Simulation summary

| Formula | Case | Theory | Remark | Energy required for removal at the least strongly held site found, any ligands being taken from the surface [eV] |
|---|---|---|---|---|
| I-adsorbed Cu(111) (θ = 6.1 I/nm², initially adsorbate-free surface) | removal of one surface atom as Cu(g), periodic surface cell, 0.66 nm² in area | rev-vdW-DF2//r²SCAN+rVV10 | not checked against measurements; an upper bound | 4.09 |
| S-adsorbed Ni(100) (θ = 4.2 S/nm², initially adsorbate-free surface) | removal of one surface atom as Ni(g), periodic surface cell, 0.96 nm² in area | rev-vdW-DF2//r²SCAN+rVV10 | not checked against measurements; an upper bound; its electronic state is in doubt | 5.87 |
| Cl/Si(100), coverage 6.8 Cl nm⁻², adsorbed on the clean p(2×2) buckled-dimer reconstruction | removal of one surface atom as SiCl4(g), periodic surface cell, 1.18 nm² in area | rev-vdW-DF2//r²SCAN+rVV10 | not checked against measurements; an upper bound | 5.40 |
| AlN(10-10), with one F on each top Al and one H on each top N, after adsorbing 4.3 HF per nm² | removal of one surface atom as AlF3(g), periodic surface cell, 0.93 nm² in area | r²SCAN+rVV10 | not checked against measurements; a rebuilt layer, which a real surface needn't reach; an upper bound | 2.74 |